Computed values

| Formula | Symmetry | Case | Theory | Remark | Result |
|---|---|---|---|---|---|
| LiAuS | Fddd, #70 | V_Au^0, periodic cell with 24 atoms | PBE | - | average displacement of first-nearest-neighbor atoms away from the defect site -0.032 Å; maximum host-atom displacement 0.167 Å |
| GaB2Al3N6 | P31m, #157 | Hg_B, with 16.7% mercury | PBEsol | doubtful: the moment doesn't fit the electron count, so bands are partly filled on this k-mesh | net spin magnetic moment per cell 0.851 μB; largest atomic spin magnetic moment 0.116 μB |
| (11-20)-oriented ScAlO3 surface | R3c, #161 | film 7.6 angstroms in thickness | PBEsol | - | mean nearest-neighbour distance 1.896 Å; film thickness t from the outermost nuclear positions 6.659 Å; minimum atomic pair distance r_min 1.804 Å |
| ordered Al0.25In0.75P | P-43m, #215 | P_i^0, periodic cell with 32 atoms | PBEsol | - | net spin magnetic moment per cell 0.986 μB; largest atomic spin magnetic moment 0.177 μB |
| WSeTe | R3m, #160 | - | MACE-MPA-0+D3(BJ) (machine-learned potential) | - | ΔH_f -0.33 eV atom⁻¹ |
| Ca2Zr2SO5 | Pmn21, #31 | - | SevenNet-l3i5 (machine-learned potential) | - | ΔH_f -2.95 eV atom⁻¹ |
| (100)-oriented TaWO4 surface | Cmmm, #65 | film 10.5 angstroms in thickness | PBEsol | - | E_surf 1.58 J m⁻² |
| (11-20)-oriented ordered Mg0.5Zn0.5O surface | P3m1, #156 | film 4.9 angstroms in thickness | PET-MAD-S 1.6 (machine-learned potential) | - | E_surf 1.39 J m⁻² |
| Pb3CdS4 | R-3m | Ga substituting for Cd, 1 in 4 | PBE | - | a 4.149 Å; unit-cell parameter c 40.70 Å; average distance from the dopant site to its 6 nearest neighbors 2.783 Å; volumetric strain based on volume per atom -0.453 % |
| In3AlAsP2Sb | Ima2, #46 | - | PET-MAD-S 1.6 (machine-learned potential) | - | polycrystalline P-wave velocity 4.446 km/s; transverse elastic wave velocity in the polycrystal 2.389 km/s; θ_D^el 264.1 K |
| SnS2 | - | 2D sheet | r2SCAN | - | VBM depth below vacuum 7.12 eV |
| KFe2As2 | I4/mmm | neutral K vacancy, 25-atom cell | LDA | - | DOS near E_F (about ±0.4 eV) 0.904 states/eV per atom; spin polarisation in the vicinity of the Fermi level -48.47 %; net spin magnetic moment per cell 6.122 μB; largest atomic spin magnetic moment 0.852 μB |
| Ni3Sn | Pmmn | (100) surface, 4.2 Å film | PBE | - | DOS near E_F (about ±0.2 eV) 1.494 states/eV per atom |
| SrCaIr3O8 | R3m, #160 | - | SevenNet-0 (machine-learned potential) | - | average volume per atom 13.9 Å³ per atom |
| (001)-oriented ordered Sn0.5Ge0.5 surface | Pmma, #51 | 6.3 Å layer with hydrogen surface passivation | r2SCAN | - | VBM depth below vacuum 5.10 eV |
| TiW2CN2 | P-6m2 | (11-20) surface, 8.6 Å film | PBEsol | - | computed bandgap 0.00 eV |